magnesite (magnesium carbonate) [R$\bar{3}$c] by HSE06 hybrid DFT => static dielectric constant 7 [measured: static permittivity 8.1 (298 K)]
BeCs$_{4}$Sb$_{2}$ [R$\bar{3}$m] by r²SCAN+rVV10 => computed Kane energy of the transition across the least direct gap 0.00 eV, computed height of the onset of absorption above the band gap 0.38 eV